At the optB88-vdW//rev-vdW-DF2 level, CH3CH(CH2)CH3 adlayer on Al-terminated Al3Ta(110) (simulation cell of 1.4 nm² in the surface plane) (remark: not checked against measurements) shows a mean formation energy per adsorbate (5.0 per nm², against CH4(g) and H2(g)) of 2.28 eV and a mean formation energy per adsorbate (5.7 per nm², against CH4(g) and H2(g)) of 2.67 eV.
According to HSE06 ΔSCF on r2SCAN+rVV10 geometries, a C atom (in C2H6GaO; bonded to 3 H and C) of the adsorbed product of the step O-GaEt2* + H2O → O-GaEt(OH)* + C2H6 (earlier: GaEt3 binds at O-H and loses Et as C2H6) on ZnO(0001) (wurtzite, hydroxylated, 5.6 bridging OH/nm²) (surface concentration Γ = 0.92 nm⁻²) (remark: not checked against measurements; the slab has an unscreened polarization field; the product may have lower forms) has a core-level C 1s binding-energy shift (relative to C bonded to 3 H and C in gaseous GaEt3) of -1.78 eV.
At the r2SCAN+rVV10 level, bulk tetragonal (P42/nmc) HfO2 (remark: not checked against measurements) shows a volume per cation of 32.78 Å³ and an energy relative to the bulk monoclinic (P21/c) phase of 127.8 meV per cation.
At the r2SCAN+rVV10 level, the reaction Ru(PhEt)(Et-chd) → Ru(PhEt)* + Et-chd (Ru(PhEt)(Et-chd) = (1-ethyl-1,4-cyclohexadiene)(ethylbenzene)ruthenium) at a full inhibitor layer of acetic acid (bound by AcOH + NH2* → C2H3O2* + NH3; 4.3 per nm²) on amorphous Si3N4 film surface with NH2 and NH site densities of 4.3 and 4.3 nm⁻², respectively (lateral cell area: 1.16 nm²) (remark: not checked against measurements; from a constrained structure, not a true saddle; its edge-sharing tetrahedra may be unusually reactive; one patch of a glass that a learned potential made; the products lie above the transition state; the slab has a lower form) shows a transition-state energy (relative to the separated reactants) of 1.83 eV and a shift of the transition-state energy by the inhibitor (inhibited less uninhibited surface, each at its best site) of 0.74 eV.
At the PBEsol (partly with r2SCAN force constants) + T-matrix and Boltzmann transport level, P(Al) in aluminum arsenide (charge state 0, 1×10²⁰ defects per cm³) (remark: the same calculation in r2SCAN missed its lab check; from a small supercell, whose images affect the defect strongly; the force constants are rough) shows a mean phonon-defect scattering rate from the force-constant change alone (0.5 THz) of 0.25 ns⁻¹, a mean phonon-defect scattering rate from the force-constant change alone (1 THz) of 5.9 ns⁻¹, a mean phonon-defect scattering rate from the force-constant change alone (1.5 THz) of 73 ns⁻¹, a mean phonon-defect scattering rate from the force-constant change alone (2 THz) of 170 ns⁻¹, a mean phonon-defect scattering rate from the force-constant change alone (3 THz) of 51 ns⁻¹ and a mean phonon-defect scattering rate from the force-constant change alone (4 THz) of 44 ns⁻¹.
According to RPBE//rev-vdW-DF2, dissociation of adsorbed HCl into Cl* and H* on Mo(110) at a Cl precoverage of 8.9 nm⁻² (simulation cell of 1.12 nm² in the surface plane) (remark: the layer rearranges into a higher form than its reference, and a lower one may exist; the barrier may be too high, as the path starts above the reactants' lowest state) has a reverse activation barrier from the separately adsorbed products of 1.07 eV.
According to LAK ΔSCF on r2SCAN geometries, an In atom (with a share of the trapped electrons; neighbours O at 2.12, 2.18, 2.38 and 2.42 Å; nearest metal Ga at 2.64 Å; 2.2 Å from the defect) at an O vacancy holding one H (charge -1; as H on metal; the missing O was bonded to 1 In and 3 Ga; nearest metals Ga at 1.8 Å, Ga at 2.2 Å, In at 2.2 Å, Ga at 2.4 Å and Ga at 3.0 Å) in amorphous multicomponent oxide with In, Ga and Zn cations in a mole ratio of 1:3:2 (remark: not checked against measurements; a learned potential made the glass; metals trap two of the electrons, and in HSE06 such forms are almost never as stable as charge +1; includes a lasting rearrangement of the glass; without the cell's charged background, about 0.2 eV higher per unit of positive charge) has a core-level In 3d binding-energy shift (relative to its element's mean in the defect-free film) of -0.28 eV.
According to optB88-vdW//r2SCAN+rVV10, the reaction [C6H18NSi2]* + Ru(EtCp)2 → EtCp* + [C6H18NSi2]Ru(EtCp) (Ru(EtCp)2 = bis(ethylcyclopentadienyl)ruthenium) at a full inhibitor layer of hexamethyldisilazane (bound by SiMe3(NHSiMe3) → Si2C6H18N* + ½ H2; 1.7 per nm²) on pristine (100) surface of TiN (lateral cell area: 1.78 nm²) (remark: not checked against measurements; from a constrained structure, not a true saddle; its electronic state is in doubt) has a transition-state energy (relative to the separated reactants) of 5.13 eV and an activation barrier (from the adsorbed state) of 6.37 eV.
At the HSE06 ΔSCF on r2SCAN geometries level, an O atom (neighbours Ga at 1.82 Å (which has 4 O), In at 2.14 Å (6 O), In at 2.22 Å (5 O), In at 2.62 Å (5 O); 2.41 Å from the defect) at an O vacancy holding one H (charge +1; as H on metal; the missing O was bonded to 2 In and 1 Ga; nearest metals Ga at 1.8 Å, In at 2.0 Å, In at 2.4 Å, Zn at 3.2 Å and Zn at 3.3 Å) in a-InGaZnO4 obtained at a quenching rate of 3 K ps⁻¹ (remark: not checked against measurements; a learned potential made the glass; without the cell's charged background, about 0.2 eV higher per unit of positive charge) shows a core-level O 1s binding-energy shift (relative to its element's mean in the defect-free film) of 0.40 eV.
At the r2SCAN+rVV10 level, the band of the C-H stretch of CH bonded to two C and Hf (5 modes per cell) at the reacting site after the step O-H* + O-Hf(C5H5)(NMe2)2* → (O)2Hf(C5H5)(NMe2)* + HNMe2 (earlier: HfCp(NMe2)3 binds at O-H and loses NMe2 as HNMe2) on amorphous SiO2 slab bearing 4.1 OH per square nanometer of surface (lateral cell size 1.5 nm²) (remark: one small patch, and a learned potential made the glass; the product may have lower forms) shows a mean length of the stretching bonds of 1.082 Å and a Cartesian force constant between the bond's two atoms (along the bond) of 33.6 eV/Å².
At the rev-vdW-DF2 level, the band of the Ge-H stretch of GeH bonded to three Si (one mode per cell) at the reacting site before the step Cl* + H* → HCl(g) (at neighbouring atoms of two dimers in one row (Si-Cl and Ge-H)) on otherwise clean Si(001)-(2×1) surface (lateral cell size 2.4 nm²) shows a mean length of the stretching bonds of 1.549 Å.
According to binary-encounter-Bethe (BEB) theory on Hartree-Fock orbitals with an ωB97M-V threshold, gaseous Rh(PH3) (name: (phosphine)rhodium) (remark: not checked against measurements; Hartree-Fock's electronic state may differ from DFT's) has a peak total electron-impact ionization cross section of 11.6 Å² and an electron energy at the peak of the ionization cross section of 68 eV.